Simulation summary

Within PBEsol, tetragonal PbZnZr2O6 (space group #123) is found to have a calculated smallest direct gap of 0.238 eV.
GaAl2B2N5 (space group Cm) (+2% uniaxial strain along [001], other dimensions held) was studied in LDA, where its calculated smallest direct gap equals 3.057 eV.
rhombohedral NaAuC2N2 (space group #148) (+1% biaxial (0001) strain at constant perpendicular cell length) was studied in HSE06@PBE, where its calculated smallest direct gap equals 2.186 eV.
orthorhombic Cs2Te3 (space group #36) was studied in LDA, where its calculated smallest direct gap equals 0.505 eV.
Within LDA (VWN), rhombohedral ordered In0.75Al0.25N (space group #160) (remark: doubtful: the gap is so narrow that the bands may be crossed or inverted) is found to have a calculated smallest direct gap of 0.032 eV.
HT-LiCoO2 was studied in r2SCAN, where its calculated smallest direct gap equals 1.936 eV.
monoclinic ordered Sc0.25Al0.75N (space group #8) was studied in HSE03, where its calculated smallest direct gap equals 4.854 eV.
Within PBEsol, tetragonal HfGeO4 (space group #119) (remark: doubtful) is found to have a calculated smallest direct gap of 3.390 eV.
Within HSE06, SnO2 (space group P42/nmc) (on the lattice of ZrO2) is found to have a calculated smallest direct gap of 2.654 eV. As measured, unstrained SnO2 (rutile, P42/mnm) has a band gap of 3.7 eV.
S3Cl2 (space group P21/c) was studied in HSE06@PBE, where its calculated smallest direct gap equals 2.768 eV.
A two-dimensional crystal of W3S5Se was studied in BLYP, where its calculated smallest direct gap equals 1.772 eV.
Within HSE06, tetragonal Ba2TiSnO6 (space group #123) is found to have a calculated smallest direct gap of 3.452 eV.